Calculated properties

compound; case; method; remark; adsorption energy of the reactant before it reacts (negative values mean binding) [eV]; energy of the product relative to the separated reactants [eV]
clean (001) surface of GaAs in the β2(2×4) structure; reaction Si2H6(g) → SiH3* + SiH3* (dissociative adsorption) at the two atoms of one dimer (bare As and bare As), dimer in the top layer, surface cell of 2.55 nm²; RPBE//r2SCAN+rVV10; not checked against measurements; 0.25; 1.45